First-principles data

crystal	system	method	remark	energy change on moving the solute from a substitutional site in bulk HfO<sub>2</sub> to the segregation site [eV]
Si_Hf at the (011) twin boundary in monoclinic HfO<sub>2</sub>	replacing Hf 2.2 Å from the boundary plane, charge state of 0, 1.13 nm² of boundary per solute	DFT (r2SCAN)	not checked against measurements	-0.28